- MgSnO3 [No. 161]: r²SCAN shear modulus 98.9 GPa, tensile modulus 250 GPa
- A15 Mo3Si [No. 223]: r²SCAN shear modulus 141 GPa, tensile modulus 360 GPa; vs experiment: Young's modulus = 304.11 GPa
- ZnSnAsP [I212121]: HSE06 calculated E_gap 1.14 eV
- Y3Ag [No. 62], (021) slab: r²SCAN vacuum work function 3.31 eV